First-principles data

At the r2SCAN on HSE06 geometries level, a boron–indium defect pair (B<sub>Si</sub>–In<sub>Si</sub>) in silicon-I (charge -1, spin 1/2, about C3v symmetry) shows a total net spin on boron atoms of 0.28 electrons, a total net spin on indium atoms of 0.10 electrons and a total net spin on silicon atoms of 0.62 electrons.
At the HSE06 level, carbon-site boron (B<sub>C</sub>) in 4H-silicon carbide (space group P6<sub>3</sub>mc) (4H polytype, charge 0, spin 1/2, on the quasi-cubic site of C, about C1 symmetry) shows a total net spin on boron atoms of 0.33 electrons, a total net spin on carbon atoms of 0.47 electrons and a total net spin on silicon atoms of 0.20 electrons.
According to HSE06, a boron–copper defect pair (B<sub>Si</sub>–Cu<sub>i</sub>) in α-quartz silicon dioxide (space group P3<sub>2</sub>21) (charge +1, spin 1/2, about C1 symmetry) has a total net spin on boron atoms of 0.00 electrons, a total net spin on copper atoms of 0.76 electrons, a total net spin on oxygen atoms of 0.23 electrons and a total net spin on silicon atoms of 0.01 electrons.
At the PBEsol on HSE06 geometries level, interstitial nitrogen (N<sub>i</sub>) in boron nitride (space group F-43m) (charge +1, spin 1, about D2d symmetry) shows a total net spin on boron atoms of 0.26 electrons and a total net spin on nitrogen atoms of 1.74 electrons.